Al2Ga6PAs7 (Cm) by revPBE → energy of mixing from Ga8PAs7 and Al8PAs7 in the Cm structure 4.404 meV/atom